Simulation summary

Formula; System; Functional; Unit-cell angle β [degrees]; Cell volume normalised by the number of cation sites [Å3]
HfO₂:Eu (18.8 cat%) in the monoclinic P21/c phase with compensating V_O on 4.69% of sites; relaxed lattice parameters and positions (zero stress), one Hf₂₆Eu₆O₆₁ SQS, no configurational averaging; r2SCAN+rVV10; 98.4; 35.65
m-Hf₀.₅Zr₀.₅O₂ in P21/c with Se replacing anions on 1.56% of anion sites; relaxed lattice parameters and positions (zero stress), one Hf₁₆Zr₁₆O₆₃Se SQS, no configurational averaging; r2SCAN+rVV10; 99.0; 34.82